Calculated properties

crystal  symmetry  case  functional  total energy relative to the FM-initialised calculation [meV per Ni atom]
Ni2SiO4  Fd-3m  no spin  PBE  829.0